Simulation summary

Crystal & Symmetry & Case & Method & Remark & Result \\
\hline
c-silicon & - & substitutional Au dopant complexed with a substitutional Ga dopant, -1 charge state, S = 1/2, symmetry close to Cs & DD-PBE0 on HSE06 geometries & - & total gold spin population 0.17 electrons; total gallium spin population 0.01 electrons; total silicon spin population 0.82 electrons \\
BN & F-43m & B on N's site, charge +1, spin 1/2, about Cs symmetry, nucleus: B with 3 B at 1.60 to 1.73 Å, part of the defect and with the most spin & hybrid DFT (HSE06) & the ground state is unsure; in a test radical the isotropic part was over 25% off the all-electron value & isotropic hyperfine parameter a for ¹¹B 2.44 MHz; axial part b of the boron-11 hyperfine tensor (where A∥ = a + 2b) 37.1 MHz \\
hexagonal wurtzite CdSe (P6₃mc) containing 2.4×10²⁰ Cl per cm³ on Se sites, 1.39% of them & - & periodic dopant array, charge state q = 0, cell fixed to the undoped r2SCAN+rVV10 lattice, no SOC & DFT (r2SCAN) & not checked against measurements & energy shift of the top of the valence band on doping, with the cores of the host atoms lined up -0.025 eV; unfolded spectral weight of the valence band maximum 98 %; projection of the VBM state onto Cl 0.1 %; doping-induced conduction band edge shift (aligned at the host cores) -0.037 eV; retained spectral weight at the conduction band minimum (CBM) 99 %; Cl-projected weight of the conduction-band edge 0.4 % \\
amorphous In-Zn oxide (In:Zn = 5:1) & - & O atom (bonded to 2 In and 2 Zn; 3.35 Å from the defect) at an O vacancy (charge 0; the missing O was bonded to 2 In and 2 Zn; nearest metals In at 1.6 Å, Zn at 1.9 Å, In at 2.2 Å, Zn at 2.7 Å and In at 3.8 Å) & LAK on r2SCAN geometries & such values missed their lab check; a learned potential made the glass; it may ionize in a larger cell & NQCC C_Q for ¹⁷O 1.93 MHz \\
isolated slab of 5 cation layers cleaved from bulk Fm-3m fluorite CeO2 parallel to (111) & - & 3 HF adsorbed on each surface per 51 Å² cell & one-shot HSE06 on r2SCAN+rVV10 orbitals and geometries & not checked against measurements; sensitive to the arrangement of H; one-shot gaps come out too wide in this compound; the k-mesh can miss a band edge & χ (mean of both faces) 4.05 eV; calculated VBM–CBM gap (counting any surface states) 4.46 eV \\
HfZrO4 & Pc & Rh on Hf's site, net spin 2 μB at charge +1 and 1 μB at charge 0 & HSE06 + one-dimensional multiphonon theory & the host also self-traps holes; from an extrapolated curve; near or past the s-wave limit, so it only shows fast capture; such values missed their lab check badly, and real capture can be far faster & direct multiphonon hole capture cross-section at 300 K, charge state 0 2.1e-14 cm²; direct multiphonon hole capture cross-section at 150 K, charge state 0 2.9e-14 cm²; direct multiphonon hole capture cross-section at 450 K, charge state 0 1.7e-14 cm²; direct multiphonon rate coefficient for hole capture at T = 300 K into the defect with initial charge q = 0 1.5e-07 cm³/s; local Arrhenius activation energy of the cross-section for capturing a hole at charge 0, near 300 K -0.01 eV \\
gas-phase insertion reaction of SiF2 with ReCl5 giving Re(SiClF2)Cl4 & - & - & PBE0-D3(BJ)//ωB97X-D3(BJ) & the same calculation in ωB97M-V missed its lab check on transition metals' reaction enthalpies; strong spin-orbit coupling is left out & ΔH_r(T = 298 K) -207.2 kJ mol⁻¹ \\
hydroxylated wurtzite ZnO(0001), with 5.6 bridging OH per nm² & - & C atom (bonded to 3 H and N; C-N 1.47 Å; one of 2 alike) of intact adsorbed HfCp(NMe2)3, coverage 0.92 per nm² & r2SCAN ΔSCF on r2SCAN+rVV10 geometries & not checked against measurements; the slab has an unscreened polarization field; partly dissociated, with a bond stretched by over 18%; a bond of the surface opens & ΔE_B(C 1s) relative to C bound to one N and 3 H in gaseous (C5H5)Hf[N(CH3)2]3 -2.56 eV; initial-state shift ΔE_init(C 1s) relative to C bonded to 3 H and N in a free CpHf(NMe2)3 molecule -1.26 eV; final-state (relaxation) contribution to the C 1s binding-energy shift vs C bound to 3 H and one N in gaseous CpHf(NMe2)3 -1.30 eV \\